At the PBEsol level, the point defect Zr_C in 4H-silicon carbide (P63mc) (4H, C(k) site, q = +1, 1 unpaired e⁻, off-center Zr) (remark: from a small supercell, whose images affect the defect strongly) shows a shortest Zr–C distance among the neighbors of Zr and of its initial site of 2.32 Å, a radial force constant for the shortest Zr–C contact (counting C atoms neighbouring Zr or its unrelaxed site) of 8.8 eV/Å², a shortest Zr–Si distance among the neighbors of Zr and of its initial site of 2.35 Å, a radial force constant for the shortest Zr–Si contact (counting Si atoms neighbouring Zr or its unrelaxed site) of 13.7 eV/Å², a length of each of the 2nd through 3rd shortest Zr–Si contacts, counting neighbors of Zr and of its unrelaxed position of 2.37 Å and a k_stretch(Zr–Si) for the 2nd–3rd nearest Si neighbouring Zr or its starting site of 15.0 eV/Å².